Computed values

rev-vdW-DF2 gives the Al-terminated Al₃Ti(110) surface with one Al atom at 1.1 Å depth replaced by H (H at the side of the vacancy, vacancy formation included) (remark: this method missed its lab check on pure metals) a substitution energy (H taken from gaseous ½ H2, Al returned to solid Al) of 1.69 eV and a segregation energy (from the like site 4.0 Å deep, negative if this site is favored) of -0.27 eV. rev-vdW-DF2 gives As in place of one Ta atom 0.9 Å below the N-terminated ε-TaN(10-11) surface (As relaxes off the site) (remark: this method missed its lab check on pure metals; metastable, as a structure with a displaced host atom lies lower) a substitution energy (As taken from gaseous AsH3 minus 3/2 H2, Ta returned to solid Ta) of 1.62 eV and a segregation energy (from the like site 3.3 Å deep, negative if this site is favored) of -1.90 eV. DFT (r2SCAN) predicts that Ga on Ta's site in amorphous Ta40W35Si25 (mean over sites) (remark: not checked against measurements; a learned potential made the glass; only 2 sites gave a value) has a substitution energy (against bulk Ga and bulk Ta) of 0.99 eV. RPBE on rescaled rev-vdW-DF2 geometries gives Sc in place of one Ru atom in the top plane of the stepped Ru(10-15) surface (remark: the same calculation in rev-vdW-DF2 missed its lab check on pure metals) a substitution energy (Sc taken from solid Sc, Ru returned to solid Ru) of -1.87 eV and a segregation energy (from the like site 3.9 Å deep, negative if this site is favored) of -1.43 eV. r2SCAN+rVV10 on rescaled rev-vdW-DF2 geometries predicts that the Al-terminated NiAl(100) surface with one Al atom at 2.9 Å depth replaced by F (structural relaxation displaces fluorine from the site) (remark: the same calculation in rev-vdW-DF2 missed its lab check on pure metals; the clean slab may be magnetic) has a substitution energy (F taken from gaseous HF minus ½ H2, Al returned to solid Al) of 2.94 eV. rev-vdW-DF2 gives Al/Ir-terminated IrAl(110) with one Ir atom 0.3 Å below the surface replaced by Nb (remark: this method missed its lab check on pure metals) a substitution energy (Nb taken from solid Nb, Ir returned to solid Ir) of 1.22 eV and a segregation energy (from the like site 4.4 Å deep, negative if this site is favored) of -1.43 eV. r2SCAN+rVV10 on rescaled rev-vdW-DF2 geometries predicts that Pd-substituted tetragonal MoSi₂(110) (one Mo site, 2.3 Å below the Mo/Si-terminated surface) (remark: the same calculation in rev-vdW-DF2 missed its lab check on pure metals) has a substitution energy (Pd taken from solid Pd, Mo returned to solid Mo) of 2.00 eV and a segregation energy (from the like site 4.6 Å deep, negative if this site is favored) of -0.36 eV. rev-vdW-DF2 predicts that Ge in place of one Ti atom in the top plane of the Ti(0001) surface (remark: this method missed its lab check on pure metals; magnetic, but relaxed without spin) has a substitution energy (Ge taken from solid Ge, Ti returned to solid Ti) of -2.24 eV and a segregation energy (from the like site 4.5 Å deep, negative if this site is favored) of -0.61 eV.